Computed values

RhPtBe2 in Fm-3m; r²SCAN; density: 12.09 g cm⁻³; energy relative to competing phases: -35 meV per atom; E_coh per atom: 5.48 eV atom⁻¹; DOS(E_F): 0.20 per eV per atom